Crystal & Space group & Case & Theory & Result \\
\hline
TaVO4 & C2/m & neutral native Ta interstitial (Ta_{i}), 36 atoms/cell & r²SCAN & cell spin magnetic moment 17 Bohr magnetons; highest spin moment of any atom 2.031 Bohr magnetons \\
KNaPb2Br6 & R3 & Al substituting for Pb (site 1 of 2), 1 in 6 & r²SCAN & length of lattice vector a 7.704 Å; unit-cell parameter c 20.45 Å; ⟨d⟩ from the doped site to its 6 NNs 2.725 Å; change in cell volume per atom -2.908 % \\
Pt2MnZr & I-4m2 & - & GGA-PBEsol & calculated band-gap energy 0.00 eV \\
SnZnTi2 & I4/mmm & - & GGA-PBEsol & average volume per atom 16.6 Å³/atom \\